r2SCAN+rVV10 run on amorphous SiO2 with a surface OH density of 4.1 nm⁻², band of the C-H stretch of CH bonded to two C (5 modes per cell) at the reacting site after the step O-H* + SiPh(OMe)3 → O-SiPh(OMe)2* + MeOH, computational cell 1.5 nm² in area (remark: not checked against measurements; one small patch, and a learned potential made the glass; the product may have lower forms) finished: IR intensity per cell from the dynamic dipole normal to the surface = 2.2 km/mol
DFT-PBEsol run on clean Si(001)-2×1, band of the Ge-Si stretch of SiH2 bonded to C and Ge (one mode per cell) at the reacting site after the step SiH3CH3(g) → SiH2CH3* + H* (at neighbouring atoms of two dimers in one row (bare Ge and bare Ge)), 2.4 nm² cell (remark: not checked against measurements; the product may have lower forms) finished: IR intensity per cell from the dynamic dipole normal to the surface = 0.1 km/mol